Simulation summary

compound; symmetry; method; result
TaV2Au2; #139; DFT (r2SCAN); "average Bader volume per Ta atom 18.0 Å^3; average Bader volume per V atom 11.8 Å^3; average Bader volume per Au atom 19.8 Å^3"
C12H12BN8Tl; #2; r2SCAN+rVV10; "average Bader volume per Tl atom 31.9 Å^3; average Bader volume per B atom 1.4 Å^3; average Bader volume per C atom 10.2 Å^3; average Bader volume per N atom 13.8 Å^3; average Bader volume per H atom 6.2 Å^3"
BaCrN2; #64; DFT (r2SCAN); "average Bader volume per Ba atom 24.6 Å^3; average Bader volume per Cr atom 8.7 Å^3; average Bader volume per N atom 15.8 Å^3"
RbAg2F7; C2/c; DFT (r2SCAN); "average Bader volume per Rb atom 26.4 Å^3; average Bader volume per Ag atom 13.9 Å^3; average Bader volume per F atom 15.7 Å^3"
C32H24N2O14Rh2; #2; r2SCAN+rVV10; "average Bader volume per N atom 12.1 Å^3; average Bader volume per H atom 6.6 Å^3; average Bader volume per Rh atom 12.9 Å^3; average Bader volume per C atom 10.6 Å^3; average Bader volume per O atom 15.7 Å^3"
SrAg4P2; R-3m; DFT (r2SCAN); "average Bader volume per Sr atom 18.7 Å^3; average Bader volume per Ag atom 18.3 Å^3; average Bader volume per P atom 23.6 Å^3"
C6H11Cd2Cl5N2O3; #2; r2SCAN+rVV10; "average Bader volume per N atom 11.3 Å^3; average Bader volume per H atom 4.6 Å^3; average Bader volume per Cd atom 15.7 Å^3; average Bader volume per C atom 9.0 Å^3; average Bader volume per O atom 17.3 Å^3; average Bader volume per Cl atom 30.9 Å^3"
C18H28MnN6O2S2; P-1; r2SCAN+rVV10; "average Bader volume per N atom 14.7 Å^3; average Bader volume per H atom 6.0 Å^3; average Bader volume per Mn atom 10.2 Å^3; average Bader volume per C atom 9.9 Å^3; average Bader volume per O atom 15.6 Å^3; average Bader volume per S atom 32.6 Å^3"
Sr3LaCr2Mo2O12; #6; r2SCAN+U; "average Bader volume per Sr atom 15.6 Å^3; average Bader volume per La atom 17.4 Å^3; average Bader volume per Cr atom 7.4 Å^3; average Bader volume per Mo atom 9.5 Å^3; average Bader volume per O atom 12.1 Å^3"
Sc4Pt2Au; #166; DFT (r2SCAN); "average Bader volume per Sc atom 11.6 Å^3; average Bader volume per Pt atom 34.1 Å^3; average Bader volume per Au atom 25.3 Å^3"
RbK2SbCl6; #146; r2SCAN+rVV10; "average Bader volume per Rb atom 27.9 Å^3; average Bader volume per K atom 21.6 Å^3; average Bader volume per Sb atom 19.1 Å^3; average Bader volume per Cl atom 36.7 Å^3"
K2InCl3; #59; r2SCAN+rVV10; "average Bader volume per K atom 21.3 Å^3; average Bader volume per In atom 32.1 Å^3; average Bader volume per Cl atom 35.8 Å^3"
CaY2Au3In3; #38; DFT (r2SCAN); "average Bader volume per Ca atom 13.7 Å^3; average Bader volume per Y atom 16.2 Å^3; average Bader volume per Au atom 29.6 Å^3; average Bader volume per In atom 24.0 Å^3"
Ba2PdZn3Ge4; #115; DFT (r2SCAN); "average Bader volume per Ba atom 25.3 Å^3; average Bader volume per Pd atom 21.6 Å^3; average Bader volume per Zn atom 16.9 Å^3; average Bader volume per Ge atom 23.1 Å^3"
Nb3V3Ir2; R32; DFT (r2SCAN); "average Bader volume per Nb atom 14.4 Å^3; average Bader volume per V atom 10.9 Å^3; average Bader volume per Ir atom 23.3 Å^3"
LaNiPdZn; #160; DFT (r2SCAN); "average Bader volume per La atom 22.6 Å^3; average Bader volume per Ni atom 17.1 Å^3; average Bader volume per Pd atom 21.7 Å^3; average Bader volume per Zn atom 15.7 Å^3"
ScTaFeRu; #216; DFT (r2SCAN); "average Bader volume per Sc atom 9.4 Å^3; average Bader volume per Ta atom 15.2 Å^3; average Bader volume per Fe atom 15.4 Å^3; average Bader volume per Ru atom 20.7 Å^3"
SrPdGa2Ge; #44; DFT (r2SCAN); "average Bader volume per Sr atom 18.5 Å^3; average Bader volume per Pd atom 22.1 Å^3; average Bader volume per Ga atom 18.6 Å^3; average Bader volume per Ge atom 22.5 Å^3"
Na2TlMnCl6; #146; r2SCAN+U+rVV10; "average Bader volume per Na atom 9.4 Å^3; average Bader volume per Tl atom 24.6 Å^3; average Bader volume per Mn atom 11.7 Å^3; average Bader volume per Cl atom 32.3 Å^3"
Mn2Pd6Sb; #12; DFT (r2SCAN); "average Bader volume per Mn atom 11.1 Å^3; average Bader volume per Pd atom 16.6 Å^3; average Bader volume per Sb atom 18.3 Å^3"
La6BiP2Se3; #12; r2SCAN+rVV10; "average Bader volume per La atom 23.4 Å^3; average Bader volume per Bi atom 41.6 Å^3; average Bader volume per P atom 33.2 Å^3; average Bader volume per Se atom 34.4 Å^3"
Co2V2O7; #14; r2SCAN+U; "average Bader volume per Co atom 8.9 Å^3; average Bader volume per V atom 7.5 Å^3; average Bader volume per O atom 13.7 Å^3"
NaPbI3; #161; r2SCAN+rVV10; "average Bader volume per Na atom 10.1 Å^3; average Bader volume per Pb atom 27.1 Å^3; average Bader volume per I atom 53.4 Å^3"
ScRu2Al2; #127; DFT (r2SCAN); "average Bader volume per Sc atom 11.1 Å^3; average Bader volume per Ru atom 25.4 Å^3; average Bader volume per Al atom 7.3 Å^3"
ZrRh6Ge3P; #187; DFT (r2SCAN); "average Bader volume per Zr atom 14.8 Å^3; average Bader volume per Rh atom 15.8 Å^3; average Bader volume per Ge atom 13.5 Å^3; average Bader volume per P atom 11.6 Å^3"
NbON; #12; DFT (r2SCAN); "average Bader volume per Nb atom 9.9 Å^3; average Bader volume per O atom 15.2 Å^3; average Bader volume per N atom 14.9 Å^3"
CaCu2Al2; #139; DFT (r2SCAN); "average Bader volume per Ca atom 14.2 Å^3; average Bader volume per Cu atom 23.1 Å^3; average Bader volume per Al atom 15.4 Å^3"
Sc3CoPt2; #65; DFT (r2SCAN); "average Bader volume per Sc atom 10.3 Å^3; average Bader volume per Co atom 19.9 Å^3; average Bader volume per Pt atom 25.9 Å^3"
K2Al(IO3)6; #148; DFT (r2SCAN); "average Bader volume per K atom 19.5 Å^3; average Bader volume per Al atom 3.2 Å^3; average Bader volume per I atom 15.7 Å^3; average Bader volume per O atom 15.0 Å^3"
WFeNi2; #139; DFT (r2SCAN); "average Bader volume per W atom 14.2 Å^3; average Bader volume per Fe atom 10.6 Å^3; average Bader volume per Ni atom 11.5 Å^3"
Na2BaVSe4; I-42m; r2SCAN+rVV10; "average Bader volume per Na atom 10.4 Å^3; average Bader volume per Ba atom 28.9 Å^3; average Bader volume per V atom 11.4 Å^3; average Bader volume per Se atom 40.6 Å^3"
BiIn3S4; #9; r2SCAN+rVV10; "average Bader volume per Bi atom 31.2 Å^3; average Bader volume per In atom 20.1 Å^3; average Bader volume per S atom 27.9 Å^3"